Task: estimate the DFT-HSE06 result for the (110) surface of cubic Co2 Mn1 Ta1 (Fm-3m, no. 225) (8.3-Å-thick slab).
Answer: magnetic moment per atom 1.5 Bohr magnetons per atom